Calculated properties

[r2SCAN+D4] Al2Ga6NP7 [R3m], Te atom occupying a P lattice site (site 3 of 7), 1 in 21: substitution energy E_sub = 1.39 eV
[vdW-DF] tellurium (Te) [P3_121], substitutional In atom, 1 in 27 (remark: doubtful: it includes the strain energy of another functional's geometry): substitution energy E_sub = 0.25 eV
[HSE] Ge3Hf5 [P6_3/mcm], Sb atom occupying a Ge lattice site, 1 in 12: substitution energy E_sub = 0.68 eV
[HSE] ordered In0.5Al0.5P [I-42d], Ge atom occupying an In lattice site, 1 in 8 (remark: doubtful: it includes the strain energy of another functional's geometry): substitution energy E_sub = 1.61 eV
[PET-OMat-S (machine-learned potential)] K4CdCl6 [R-3c], Zn substituting for Cd, 1 in 4: substitution energy E_sub = 0.12 eV
[DFT-LDA] Ca3OSi [Imma], S atom occupying a Si lattice site, 1 in 6 (remark: doubtful: it includes the strain energy of another functional's geometry): substitution energy E_sub = -0.82 eV
[r²SCAN] Sc2GeTe4 [C2/m], Pb substituting for Ge, 1 in 5: substitution energy E_sub = -0.87 eV
[optB86b-vdW] zeta-niobium pentoxide, vanadium atom occupying a Nb lattice site, 1 in 8 (remark: doubtful: it includes the strain energy of another functional's geometry): substitution energy E_sub = 1.76 eV
[HSE] silica (SiO2) [C2/c], Cu atom occupying a Si lattice site (site 1 of 2), 1 in 12: substitution energy E_sub = 11.59 eV
[PET-OMat-S (machine-learned potential)] BaSbAs [P21/m], La substituting for Ba, 1 in 8: substitution energy E_sub = -0.38 eV
[HSE] Cd4Mg2S3Se3 [P2/m], Te atom occupying a Se lattice site (next to 2 Cd and 4 Mg), 1 in 6 (remark: doubtful: it includes the strain energy of another functional's geometry): substitution energy E_sub = 1.10 eV
[HSE] InNbPt6 [P4/mmm], Ta atom occupying a Nb lattice site, 1 in 4: substitution energy E_sub = -0.37 eV
[GGA-PBEsol] AgAlSSe [I2_12_12_1], Ge atom occupying an Al lattice site, 1 in 8: substitution energy E_sub = 2.48 eV
[r2SCAN+rVV10] ruthenium(III) iodide (RuI3) [P6_3/mcm], Fe atom occupying a Ru lattice site, 1 in 6 (remark: doubtful: the cells may be in different spin or electronic states, so their differences needn't come from the stated change): substitution energy E_sub = -0.67 eV
[GGA-PBEsol] MnCo2Ge [Fm-3m], Cr substituting for Co, 1 in 16 (remark: doubtful): substitution energy E_sub = 0.36 eV
[r2SCAN+SOC] AsCuSr [I4_1md], La atom occupying a Sr lattice site, 1 in 10 (remark: doubtful: it includes the strain energy of another functional's geometry): substitution energy E_sub = -0.42 eV
[GGA-PBEsol] L1₂-ordered AgPt3, Fe atom occupying an Ag lattice site, 1 in 8: substitution energy E_sub = -0.84 eV
[SevenNet-0 (machine-learned potential)] full-Heusler AlCo2Mn, Zr atom occupying a Co lattice site, 1 in 16: substitution energy E_sub = 1.53 eV
[MACE-MPA-0+D3(BJ) (machine-learned potential)] AgBi2FS3 [P2_1/m], As atom occupying a S lattice site (6-fold site), 1 in 12: substitution energy E_sub = 1.24 eV
[GGA-PBEsol] Ba2MgSr [P4/mmm], Ca atom occupying a Mg lattice site, 1 in 8: substitution energy E_sub = 0.24 eV
[rev-vdW-DF2] Hf3S4Te2 [P3m1], Ta substituting for Hf (site 2 of 3), 1 in 12 (remark: doubtful: it includes the strain energy of another functional's geometry): substitution energy E_sub = 2.36 eV
[BEEF-vdW] D011 nickel trialuminide, Sn atom occupying a Ni lattice site, 1 in 8 (remark: doubtful: it includes the strain energy of another functional's geometry): substitution energy E_sub = 3.67 eV
[GGA-PBEsol] L12 CrNi3 [Pm-3m], Mn substituting for Cr, 1 in 8: substitution energy E_sub = -0.44 eV
[MACE-MPA-0+D3(BJ) (machine-learned potential)] half-Heusler GePtTi, Sr atom occupying a Ti lattice site, 1 in 8: substitution energy E_sub = 2.11 eV
[GGA-PBEsol] TaFeB [P31m], P substituting for B (6-fold site), 1 in 9: substitution energy E_sub = -0.51 eV
[HSE] tetragonal tungsten trioxide [P4/ncc], Fe atom occupying a W lattice site, 1 in 8 (remark: doubtful: the cell isn't fully relaxed): substitution energy E_sub = 8.92 eV
[r2SCAN+D3(BJ)-ATM] Y2Sc3InN6 [Pmmm], Si substituting for In, 1 in 4: substitution energy E_sub = -0.36 eV
[r2SCAN+D3(BJ)-ATM] GeInS3, Zn atom occupying an In lattice site in a sheet, 1 in 8: substitution energy E_sub = 1.54 eV
[GGA-PBEsol] RuH [Fm-3m], Mn substituting for Ru, 1 in 16: substitution energy E_sub = -0.41 eV
[GGA-PBEsol] Y2Pt5Si2 [P4/mmm], Ca substituting for Y (12-fold site), 1 in 8: substitution energy E_sub = 1.19 eV
[GGA-PBEsol] Cd3Tl2Sb3 [P-1], Ga substituting for Cd (3-fold site), 1 in 12: substitution energy E_sub = 0.32 eV
[GGA-PBEsol] C54-titanium disilicide, Cr atom occupying a Si lattice site, 1 in 24: substitution energy E_sub = 1.93 eV